When Al$_{25}$Sc$_2$Ti$_9$ (Cm, no. 8) (closely spaced dopants) is calculated with BEEF-vdW, the DOS near E$_F$ (about ±0.4 eV) is 0.565 states/eV per atom.

When a neutral nickel-on-lead antisite (7-fold site) in Pb$_4$Ni$_3$La$_4$ (R3, no. 146) (calculated in a cell of 33 atoms) is calculated with GGA-PBEsol, the DOS near E$_F$ (about ±0.4 eV) is 0.764 states/eV per atom.

When a neutral iridium-on-germanium antisite (site 1 of 2) in Ir$_4$LaSrGe$_4$ (P4/mmm, no. 123) (calculated in a cell of 30 atoms) is calculated with r²SCAN, the DOS near E$_F$ (about ±0.4 eV) is 0.365 states/eV per atom.

When Y$_5$Te (P4/mmm, no. 123) is calculated with r2SCAN+D3(BJ)-ATM, the DOS near E$_F$ (about ±0.4 eV) is 1.282 states/eV per atom.

We ran r²SCAN on Mg substituting for Sc in ScRh3B4 (P63/m) (1 in 4) and found that its DOS near E$_F$ (about ±0.4 eV) is 0.203 states/eV per atom.

We ran r²SCAN on an arsenic-on-nitrogen substitution in In$_2$La$_6$N (Fm-3m, no. 225) (1 out of 4) and found that its DOS near E$_F$ (about ±0.4 eV) is 0.957 states/eV per atom.

We ran GGA-PBEsol on a calcium-on-niobium substitution (5-fold site) in gamma-Nb$_4$N$_3$ (1 out of 20) and found that its DOS near E$_F$ (about ±0.4 eV) is 0.419 states/eV per atom.

We ran r²SCAN on a neutral vacant magnesium site in ordered Mg$_{0.5}$Zn$_{0.5}$La (Fm-3m, no. 225) (calculated in a cell of 32 atoms) and found that its DOS near E$_F$ (about ±0.4 eV) is 0.980 states/eV per atom.

We ran AM05 on a scandium-on-hafnium substitution in Cu$_4$AuHf (F-43m, no. 216) (1 out of 4) and found that its DOS near E$_F$ (about ±0.4 eV) is 0.447 states/eV per atom.

When BiMg$_8$ (I4/mmm, no. 139) is calculated with SG4, the DOS near E$_F$ (about ±0.4 eV) is 0.405 states/eV per atom.

When a manganese-on-nickel substitution (site 3 of 4) in InNi$_8$Ca$_3$ (R3m, no. 160) (dopant: Mn, 4.17%) is calculated with HSE, the DOS near E$_F$ (about ±0.4 eV) is 0.304 states/eV per atom, the spin polarization ratio near the Fermi energy is 7.91 %, the total spin magnetic moment of the cell is 13.95 Bohr magnetons and the maximum site-projected spin moment is 3.962 Bohr magnetons.

We ran GGA-PBEsol on ordered AuIn$_{0.5}$Al$_{1.5}$ (P-4m2, no. 115) and found that its DOS near E$_F$ (about ±0.4 eV) is 0.284 states/eV per atom.

We ran r2SCAN+SOC on a phosphorus-on-sulfur substitution in Bi$_2$La$_3$S (P-3m1, no. 164) (1 out of 4) and found that its DOS near E$_F$ (about ±0.4 eV) is 0.344 states/eV per atom.

We ran HSE on a cobalt-on-platinum substitution in Zn$_4$AuPtLa$_2$ (Amm2, no. 38) (1 out of 4) and found that its DOS near E$_F$ (about ±0.4 eV) is 0.413 states/eV per atom.

We ran GGA-PBEsol on a neutral vacant oxygen site (site 1 of 3) in VHf$_3$O$_8$ (C2/m, no. 12) (calculated in a cell of 36 atoms) and found that its DOS near E$_F$ (about ±0.4 eV) is 0.299 states/eV per atom, its spin polarization ratio near the Fermi energy is 99.25 %, its total spin magnetic moment of the cell is 5 Bohr magnetons and its maximum site-projected spin moment is 1.318 Bohr magnetons.

When a neutral vanadium-on-zirconium antisite in ordered Hf$_{0.5}$Zr$_{0.5}$V$_2$ (F-43m, no. 216) (calculated in a cell of 24 atoms) is calculated with GGA-PBEsol, the DOS near E$_F$ (about ±0.4 eV) is 1.824 states/eV per atom.

We ran GAM on Mo$_4$Zr$_4$CN$_7$ (Pm, no. 6) and found that its DOS near E$_F$ (about ±0.4 eV) is 0.419 states/eV per atom.

When AlZnPd$_4$Zr$_2$ (P-3m1, no. 164) is calculated with BLYP, the DOS near E$_F$ (about ±0.4 eV) is 0.609 states/eV per atom.

When a neutral selenium-on-tungsten antisite (site 1 of 3) in ReW$_3$S$_4$Se$_4$ (Pmm2, no. 25) (calculated in a cell of 24 atoms) is calculated with vdW-DF-C09, the DOS near E$_F$ (about ±0.4 eV) is 0.399 states/eV per atom.

When GaW$_4$Ta$_2$B$_7$ (C2, no. 5) is calculated with GGA-PBEsol (remark: doubtful: it relaxed to a cell whose proportions differ from the given one's by over 8%), the DOS near E$_F$ (about ±0.4 eV) is 0.332 states/eV per atom and the mixing energy relative to TaW$_2$B$_4$ and TaW$_2$Ga$_4$ in the Immm structure is 196.1 meV per atom.

When a neutral vacant lanthanum site in AlNi$_8$RhLa$_2$ (Cmmm, no. 65) (calculated in a cell of 36 atoms) is calculated with HSE, the DOS near E$_F$ (about ±0.4 eV) is 0.586 states/eV per atom.

When a neutral Se vacancy (3-fold site) in LaRh6Se8 (R-3) (30-atom cell) is calculated with HSE, the DOS near E$_F$ (about ±0.4 eV) is 0.294 states/eV per atom.

When a neutral Kr interstitial in Ca6InO8 (Fm-3m) (30-atom cell) is calculated with r2SCAN+SOC, the DOS near E$_F$ (about ±0.4 eV) is 0.310 states/eV per atom.

We ran optPBE-vdW on a neutral aluminum interstitial in Al$_2$Zn$_{13}$ (R-3m, no. 166) (calculated in a cell of 30 atoms) and found that its DOS near E$_F$ (about ±0.4 eV) is 0.252 states/eV per atom.

When HfPdZn4 (P4/mmm) is calculated with BEEF-vdW, the DOS near E$_F$ (about ±0.4 eV) is 0.459 states/eV per atom.

We ran r²SCAN on Si substituting for In in InTe (Fm-3m) (1 in 16) and found that its DOS near E$_F$ (about ±0.4 eV) is 0.420 states/eV per atom.

When an arsenic-on-phosphorus substitution in CoNb$_4$P (P4/mcc, no. 124) (1 out of 4) is calculated with AM05, the DOS near E$_F$ (about ±0.4 eV) is 0.881 states/eV per atom.

We ran AM05 on a cadmium-on-copper substitution in Cu$_2$AgO$_4$ (C2/c, no. 15) (1 out of 8) and found that its DOS near E$_F$ (about ±0.4 eV) is 0.423 states/eV per atom.

When an indium-on-tin substitution (site 1 of 2) in Sn$_3$ZrSe$_8$ (P2/m, no. 10) (1 out of 9) is calculated with r2SCAN+D3(BJ), the DOS near E$_F$ (about ±0.4 eV) is 0.411 states/eV per atom.

We ran AM05 on pyrite-type ruthenium(IV) oxide and found that its DOS near E$_F$ (about ±0.4 eV) is 0.559 states/eV per atom.

When an aluminum-on-platinum substitution in Pt$_2$Pu (Fd-3m, no. 227) (1 out of 16) is calculated with rVV10, the DOS near E$_F$ (about ±0.4 eV) is 1.943 states/eV per atom, the spin polarization ratio near the Fermi energy is 81.36 %, the total spin magnetic moment of the cell is 42.73 Bohr magnetons and the maximum site-projected spin moment is 5.086 Bohr magnetons.

We ran r²SCAN on Ni$_{12}$Mn$_3$Ta (P4/mmm, no. 123) and found that its DOS near E$_F$ (about ±0.4 eV) is 0.561 states/eV per atom, its spin polarization ratio near the Fermi energy is -19.36 % and its maximum site-projected spin moment is 3.674 Bohr magnetons.